First-principles data

formula; case; functional; remark; result
the first transition state in the aqueous cleavage of the Ga-N bond of GaCl2(H2O)-NH2 (a cluster model of GaN) by H3PO4; "3 further explicit waters, etchant at 1 mol/L, a path on which the metal first binds the new group; at this point: Ga-O forms"; B3LYP-D4/C-PCM; -; "interatomic distance r(Ga-N) for the bond to the departing group 1.983 Å; unsigned wavenumber of the imaginary mode 81 cm-1; r(Ga–O, forming) 2.611 Å; angle θ between the incipient bond and the bond to the leaving group (LG) 71 °"
gaseous Ga(NH3)⁺; singlet, cation of: amminegallium; ωB97X-D3(BJ); -; d(Ga–N) 2.281 Å
aqueous [Ga(OH)3-NH2]⁻; bond at the dash intact, prior to any attack; B3LYP-D4/C-PCM; continuum solvation is poor at so high a charge; interatomic distance r(Ga-N) for the bond to the departing group 1.895 Å
second transition state for Ga–N bond cleavage in GaCl2(H2O)-NH2 (GaN cluster model) by HBr in aqueous solution; "3 further explicit waters, etchant at 1 mol/L, its parts already together, a path on which the metal first binds the new group; at this point: Ga-N breaks and H transfer"; B3LYP-D4/C-PCM; -; "interatomic distance r(Ga-N) for the bond to the departing group 2.840 Å; unsigned wavenumber of the imaginary mode 156 cm-1"